Simulation summary

IrIn2 [C2/m] / HSE06 / ΔH_f -0.22 eV/atom
Ta3NbCr2 [P4/mmm, No. 123] / LDA / ΔH_f 0.02 eV/atom
Nb7Ge [Pm-3, No. 200] / LDA (remark: doubtful: it includes the strain energy of another functional's geometry) / ΔH_f -0.16 eV/atom
Pb3Sn3S4Se2 [P3m1, No. 156] / N12 / ΔH_f -0.40 eV/atom